Calculated properties

According to MACE-MPA-0 (machine-learned potential), Al2IrCu3Ta2 (space group P4mm) has a shear modulus (Hill average) of 78.69 GPa, a Young's modulus (Hill average) of 205.2 GPa, an elastic constant C11 of 273.9 GPa, an elastic constant C12 of 130.1 GPa, an elastic constant C13 of 139.1 GPa and an elastic constant C33 of 212.8 GPa.

At the PBEsol level, Cu2SrTe2 (space group I4/mmm) (under uniaxial strain of +1.2% in the [100] direction) (remark: without LO-TO splitting) shows a top optical phonon of 143 cm-1.